First-principles data

- orthorhombic ZrSi₄C₃Ge₂ (Imm2, no. 44): r2SCAN+rVV10 density of states within about 0.2 eV of the Fermi level 0.241 states/eV per atom
- Li2Al2SeS3 (Amm2), P1 order with 50% unlike pairs: SG4 (remark: doubtful: it includes the strain energy of another functional's geometry) energy relative to the C2 order 122.9 meV/atom
- rhombohedral V₃PO₇ (R3m, no. 160), spins 120° order: hybrid DFT (HSE06) calculated smallest direct gap 3.422 eV, largest spin moment on one atom 1.825 μB, energy relative to the parallel start 14.27 meV per V atom
- cubic YN₂ (Fm-3m, no. 225): DFT (PBEsol) (remark: doubtful: the cell is unstable against strain in DFT) elastic constant C11 -5.82 GPa, elastic constant C12 208.1 GPa, elastic constant C44 56.36 GPa
- Sr3HfTiO7 (I4mm), +0.75% biaxial strain in the (110) plane: DFT (PBEsol) volume 13.8 Å³ per atom
- monoclinic Cr₃WTi₂C₆ (C2/m, no. 12): DFT (r2SCAN) density 7.311 g/cm³, mean distance to the nearest neighbour 2.115 Å, lattice constant a 5.266 Å, lattice constant b 9.119 Å, lattice constant c 5.112 Å, β of the conventional cell 110.1 °
- tetragonal MgSn₂Zn₃O₆ (P4mm, no. 99): r2SCAN+rVV10 volume 15.1 Å³ per atom
- cubic Xe (Im-3m, no. 229): HISS calculated band gap 7.85 eV [lab value: Xe (solid): band gap 9.3 eV (direct)]
- Ca2TeF2 (P-3m1), -1.5% biaxial strain in the (11-20) plane, other dimensions held: DFT (LDA) energy relative to the unstrained cell 4.535 meV/atom, mean in-plane stress, positive in tension -2.517 GPa
- tetragonal MnCo₂Al₃ (P4/mmm, no. 123): hybrid DFT (HSE06) (remark: doubtful: the cell isn't fully relaxed) net moment 0.91 μB per atom
- Pb3Sn2Se5 (I4/mmm), +1% biaxial strain in the (001) plane, other dimensions held: vdW-DF2 calculated band gap 0.36 eV
- cubic BaIn₃ (Pm-3m, no. 221): WC volume 30.2 Å³ per atom